Computed values

formula, space group, theory, remark, E_form [eV atom⁻¹]
monoclinic Bi₄Sb₂STe₈, No. 12, PET-MAD-S 1.6 (machine-learned potential), doubtful: it includes the strain energy of another functional's geometry, -0.25